Simulation summary

CdZnI4 (P-4m2), Li substitutional on Zn (Li_Zn), 1/4 substitution / AK13 / calculated widest gap near the Fermi level: 3.548 eV / calculated gap between filled and empty levels: 0.000 eV
FrTl2F7 (Cmmm), neutral Tl vacancy (V_Tl), simulation box of 30 atoms / DD-r2SCANH / calculated gap between filled and empty levels: 4.558 eV / net spin moment of the cell: 3 μB / largest spin moment on one atom: 0.834 μB
Mg5Al9 (R-3m), neutral Mg-on-Al antisite defect (Mg_Al) (site 2 of 3), simulation box of 56 atoms / BLYP / density of states within about 0.4 eV of the Fermi level: 0.419 states/eV per atom
BaPdGe(001) (P213), 6.7 Å thin film / WC (remark: doubtful: it includes the strain energy of another functional's geometry) / surface energy: 1.00 J/m2